At the r²SCAN+rVV10 level, WAl<sub>2</sub>As<sub>4</sub> in P6<sub>3</sub>/mmc, no. 194 shows a total magnetic moment per atom of 0.00 μB per atom.
At the r²SCAN+rVV10 level, CuAuSe<sub>2</sub> in P4<sub>2</sub>/mmc, no. 131 (spin-paired calculation) shows a formation energy from the elements of -0.15 eV atom⁻¹.
According to DFT-r2SCAN, ThFe<sub>2</sub>B<sub>2</sub> in Cmmm, no. 65 has an atomic volume of 13.2 Å³/atom.
At the DFT-r2SCAN level, the (2 1 0) facet of ScNiAs in F-43m, no. 216 (spin-paired calculation) shows an E<sub>surf</sub> of 1.75 J m-2.
At the r²SCAN+rVV10 level, ZrTa<sub>2</sub>O<sub>7</sub> in Cm, no. 8 shows a total magnetic moment per atom of 0.00 μB per atom.
At the DFT-HSE06 level, ordered PrB<sub>2</sub>O<sub>4</sub>I<sub>0.5</sub>Cl<sub>0.5</sub> in P1, no. 1 (remark: relaxed again to a c axis 15% longer than its try's) shows a B (HSE06) of 28 GPa, an elastic shear modulus μ at the HSE06 level of 16 GPa and an elastic modulus E at the HSE06 level of 40 GPa.
According to DFT-r2SCAN, CaBe<sub>3</sub>O<sub>4</sub> in Pca2<sub>1</sub>, no. 29 has a total magnetic moment per atom of 0.00 μB per atom.
According to r²SCAN+U, NdCuO<sub>3</sub> in Pnma, no. 62 has a theoretical density of 6.92 g/cm^3.
At the r²SCAN+U level, Li<sub>22</sub>Co<sub>11</sub>O<sub>20</sub>F<sub>4</sub> in C2, no. 5 (remark: the magnetic order is undecided) shows a maximum on-site magnetic moment of 2.63 Bohr magnetons, a magnetization of 0.75 T and an energy of the lowest non-ferromagnetic order relative to the ferromagnetic state of -1 meV per magnetic atom.
At the DFT-r2SCAN level, Cr2NiIn in C2/m shows a theoretical density of 7.66 g/cm^3, a decomposition energy (negative if stable) of 32 meV atom⁻¹, a cohesive energy E<sub>c</sub> of 3.59 eV atom⁻¹ and a DOS at E<sub>F</sub> of 0.31 per eV per atom.
According to r²SCAN+D4, La4SbO4I in Cmmm has a rigidity modulus of 34 GPa and a Young's modulus of 87 GPa.
According to r²SCAN+rVV10, NiCuAuSe in P2<sub>1</sub>/m, no. 11 has a theoretical density of 10.77 g/cm^3, a decomposition energy (negative if stable) of 61 meV atom⁻¹, a cohesive energy E<sub>c</sub> of 4.04 eV atom⁻¹ and a DOS at E<sub>F</sub> of 0.43 per eV per atom.
According to r²SCAN+rVV10, CuAu<sub>5</sub>Se<sub>3</sub> in P-1, no. 2 has a total magnetic moment per atom of 0.00 μB per atom.
At the DFT-r2SCAN level, Ca<sub>2</sub>Sb<sub>2</sub>O<sub>7</sub> (calcium pyroantimonate) in Imma, no. 74 shows a total magnetic moment per atom of 0.00 μB per atom.
According to DFT-r2SCAN, NiMnTi2N4 in Cmmm has a theoretical density of 5.94 g/cm^3, a decomposition energy (negative if stable) of 79 meV atom⁻¹, a cohesive energy E<sub>c</sub> of 5.62 eV atom⁻¹ and a DOS at E<sub>F</sub> of 0.35 per eV per atom.
At the DFT-r2SCAN level, CaZrO<sub>3</sub> (calcium zirconate) in Cmcm, no. 63 shows a theoretical density of 4.71 g/cm^3 and a cohesive energy E<sub>c</sub> of 6.80 eV atom⁻¹. In experiments on CaZrO3 (perovskite type, Pnma), the density is 4.621 g/cm³ (X-ray cell volume).
According to DFT-r2SCAN, ordered Mg<sub>0.6</sub>Zn<sub>0.4</sub>O in R-3m, no. 166 has an atomic volume of 9.5 Å³/atom.
At the DFT-r2SCAN level, CoPdCu3Zn3 in R3m shows a total magnetic moment per atom of 0.00 μB per atom.
According to DFT-r2SCAN, the (1 0 0) facet of PtGe (platinum monogermanide) in P2<sub>1</sub>3, no. 198 has a WF of 4.53 eV.
According to r²SCAN+rVV10, IrSbTe<sub>4</sub> in Pc, no. 7 has a theoretical density of 8.33 g/cm^3, a decomposition energy (negative if stable) of 58 meV atom⁻¹, a cohesive energy E<sub>c</sub> of 3.59 eV atom⁻¹ and a DOS at E<sub>F</sub> of 0.24 per eV per atom.
According to r²SCAN+rVV10, Au<sub>2</sub>RuTe<sub>3</sub> in Pm, no. 6 has a formation energy from the elements of -0.17 eV atom⁻¹.
At the G0W0 from r²SCAN level, ordered MgTe<sub>0.8</sub>S<sub>0.2</sub> in I-4, no. 82 (start: r²SCAN) shows a smallest direct quasiparticle gap from G0W0 on top of r2SCAN of 4.13 eV and an energy difference between the lowest direct and fundamental quasiparticle gaps (G₀W₀, r²SCAN starting point) of 0.00 eV.
According to DFT-r2SCAN, Ga3AlO3 in P21/c has a formation energy from the elements of -1.87 eV atom⁻¹.
According to DFT-r2SCAN, Hf4CrGa3N in P-31m has a formation energy from the elements of -0.83 eV atom⁻¹.
According to DFT-r2SCAN, TiNF in P21/c (no spin) has an atomic volume of 11.4 Å³/atom.
According to r²SCAN+U, CuBe<sub>4</sub>O<sub>5</sub> in Imma, no. 74 has a formation energy from the elements of -2.56 eV atom⁻¹.
According to r²SCAN+rVV10, Tl2Cd3Te4 in P-4m2 has a total magnetic moment per atom of 0.00 μB per atom.
According to r²SCAN+U, TaMo<sub>2</sub>O<sub>6</sub> in P-42<sub>1</sub>m, no. 113 (remark: the magnetic order is undecided) has a total magnetic moment per atom of 0.00 μB per atom.
According to DFT-r2SCAN, Pt<sub>3</sub>RhO<sub>5</sub> in P4<sub>2</sub>/m, no. 84 has an atomic volume of 12.5 Å³/atom.
At the DFT-r2SCAN level, LiAgGeO<sub>2</sub> in P4<sub>2</sub>/mnm, no. 136 shows a total magnetic moment per atom of 0.00 μB per atom.
According to r²SCAN+rVV10, WPN3 in P-6m2 has a compression modulus of 360 GPa.
At the DFT-r2SCAN level, Cu<sub>3</sub>ZnO<sub>4</sub> in P2/c, no. 13 shows a total magnetic moment per atom of 0.00 μB per atom.